Simulation summary

| Compound | Space group | System | Theory | Remark | Result |
|---|---|---|---|---|---|
| palladium selenide Pd$_4$Se | P-42$_1$c | +3.6% uniaxial strain along [001] | LAK | - | DOS within ~0.2 eV of E$_F$ 0.467 states/eV per atom |
| intermetallic SrAu$_5$ | F-43m | - | DFT-r2SCAN | - | e-ph coupling constant 0.474; electron mean free path at 300 K 7.273 nm |
| ScBrI$_2$ | C2/m | - | BEEF-vdW | - | atomic volume 39 Å^3/atom |
| intermetallic TaNb$_2$Cr$_2$Mo | Cmmm | +2.4% biaxial strain in the (010) plane | SCAN | - | DOS within ~0.2 eV of E$_F$ 0.803 states/eV per atom |
| PbSnAcKSe$_4$ | I-4m2 | - | PET-MAD-S 1.6 (machine-learned potential) | - | atomic volume 31 Å^3/atom |
| Cd$_2$Si$_2$P$_3$Sb | C2 | - | MACE-MPA-0 (machine-learned potential) | - | lowest ω$_{opt}$(Γ) (< 0 if imaginary) 53.44 cm^-1 |
| barium copper oxide BaCu$_3$O$_4$ | Cmmm | +4.5% uniaxial strain along [001] | DFT-HSE06 | doubtful | largest local magnetic moment (spin contribution) 0.645 μB |
| indium aluminum antimonide InAlSb$_2$ | P-4m2 | -1% biaxial strain in the (001) plane | mBEEF | - | E$_{strain}$ 1.483 meV atom⁻¹; direction-averaged in-plane stress σ$_{ip}$ (positive for tension) -0.767 GPa |
| TlPO4 | Cmcm | - | DFT-HSE06 | - | theoretical smallest valence-to-conduction band gap at the same k-point 2.940 eV |
| Mg2CdZn2Se5 | I-4m2 | - | DFT-r2SCAN | - | heat of formation -1.1 eV/atom |
| intermetallic LaYPtZn | Amm2 | - | HSEsol | - | atomic volume 24 Å^3/atom |
| lead iridium bismuth oxide Pb$_2$IrBiO$_6$ | R-3 | - | DFT-r2SCAN | - | bulk modulus B 119 GPa |